Calculated properties

We ran binary-encounter-Bethe (BEB) theory on G0W0 levels//ωB97X-D3(BJ) on gaseous ZnEt(iPr) (name: ethyl(isopropyl)zinc) (remark: this method missed its lab check) and found that its peak total electron-impact ionization cross section is 18.4 Å².
We ran detailed balance with unit sticking on rev-vdW-DF2 on SiH2I2 adsorbed on Si-terminated Mo5Si3(110) (remark: this method missed its lab check on binding energies; some starts fell apart, so it may be short-lived) and found that its log10 of the desorption rate constant in s⁻¹ (200 °C) is -3.8, its log10 of the desorption rate constant in s⁻¹ (300 °C) is -0.1 and its log10 of the desorption rate constant in s⁻¹ (400 °C) is 2.4.
When the etch step (*N)2SiF2 + HCl(g) → (*N)SiClF2 + *NH (HCl breaking the Si-N back bond; once the site has reacted with 1 HF; the site also has a dative bond to *NH2) on β-Si3N4(0001) with 6.0 NH2 and 6.0 NH per nm² (1.50 nm² cell) is calculated with r2SCAN+rVV10 (remark: not checked against measurements), the reaction energy (from the separated reactants to the product) is 0.11 eV.
We ran LAK on r2SCAN geometries on an O atom (bonded to 3 In; 2.75 Å from the defect) at interstitial H (charge -1; as a hydroxyl; nearest metals Zn at 2.6 Å, In at 2.6 Å, In at 2.7 Å, In at 2.8 Å and In at 2.8 Å) in amorphous In-Zn oxide (In:Zn = 5:1) (remark: such values missed their lab check; a learned potential made the glass; it may ionize in a larger cell; metals trap two of the electrons, and in HSE06 such forms are almost never as stable as charge +1; includes a lasting rearrangement of the glass) and found that its quadrupole coupling C_Q of ¹⁷O is 3.84 MHz.
We ran PBEsol ΔSCF on r2SCAN+rVV10 geometries on a Sb atom (in C4H12N2Sb; bonded to 2 N, and to O of the surface) of the adsorbed product of the step O-H* + Sb(NMe2)3 → O-Sb(NMe2)2* + HNMe2 on hydroxylated m-HfO2(-111) slab with 2.3 singly coordinated and 2.3 bridge-bonded OH groups per nm² of surface (coverage 0.76 per nm²) (remark: not checked against measurements; the product may have lower forms; less sure, as electrons probably drifted into a level that the hole pulls down) and found that its core-level Sb 3d5/2 binding-energy shift (relative to Sb bonded to 3 N in gaseous Sb(NMe2)3) is 0.52 eV.
When Sc on the Ga site next to a Ga vacancy (Sc_Ga–V_Ga) in gallium nitride (charge -2, spin 1/2, about C1 symmetry, nucleus: Ga with 4 N at 1.95 Å, 3.49 Å from the atom with the most spin) is calculated with DD-PBE0 on HSE06 geometries, the quadrupole coupling eQVzz/h of ⁶⁹Ga is 1.90 MHz and the net spin on the atom (in its Voronoi cell) is -0.001 electrons.
We ran r2SCAN+rVV10 on a shorted FeCAP made of (001)-oriented Pca21 Hf0.5Zr0.5O2 and W(110) electrodes (8 cation planes thick, ordered alloy, bcc W strained to fit the film, abrupt single-domain model, polarization counted from cubic fluorite, polarized from bottom to top, with one added O atom between cation planes 5 and 6 from the bottom, one per 79 Å², neutral cell, planes counted from the interface that the polarization points away from) (remark: not checked against measurements) and found that its mean cation Bader charge in cation plane 7 is 2.67 e and its mean cation Bader charge in cation plane 8 is 2.36 e.
We ran DFT-PBEsol on the band of the antisymmetric Ge-H stretch of GeH2 bonded to two Ge (one mode per cell) at the reacting site after the step Ge2H6(g) → Ge2H5* + H* (at the two atoms of one dimer (bare Si and bare Ge)) on H/Si(001)-(2×1) (fully covered apart from the reacting sites) (2.4 nm² cell) (remark: not checked against measurements; the product may have lower forms; rough, from few k-points) and found that its infrared intensity (per cell, summed over both in-plane directions) is 54 km/mol.
We ran LAK on r2SCAN geometries on a Zn atom (bonded to 4 O; 3.29 Å from the defect) at interstitial H (charge +1; as a hydroxyl; nearest metals Zn at 2.4 Å, Zn at 2.5 Å, In at 2.7 Å, In at 2.7 Å and Zn at 3.0 Å) in amorphous indium-zinc oxide (1:2 In:Zn) (remark: such values missed their lab check; a learned potential made the glass; the sign means little, as η is near 1) and found that its quadrupole coupling C_Q of ⁶⁷Zn is -10.2 MHz.
We ran binary-encounter-Bethe (BEB) theory on Hartree-Fock orbitals with an ωB97M-V threshold on gaseous InH2Ph (name: dihydrido(phenyl)indium) (remark: this method missed its lab check) and found that its peak total electron-impact ionization cross section is 17.3 Å².
When one Pt atom on free-standing monolayer 1H-MoS2 with two S vacancies, one in each face and as close as they can be, at 4% biaxial tension is calculated with RPBE on r2SCAN+rVV10 geometries (remark: the same calculation in r2SCAN+rVV10 missed its lab check), the binding energy (at its deepest site, against the free atom, positive if bound) is 4.80 eV and the energy relative to an adatom on the pristine sheet (at its deepest site) is -2.37 eV.
When Mg on the Ga site next to O on the P site (Mg_Ga–O_P) in gallium phosphide (charge -1, spin 1/2, about Cs symmetry, nucleus: Ga with 4 P at 2.35 to 2.36 Å, 3.87 Å from the atom with the most spin, mean of 2 alike) is calculated with DD-PBE0 on HSE06 geometries, the net spin on the atom (in its Voronoi cell) is 0.027 electrons.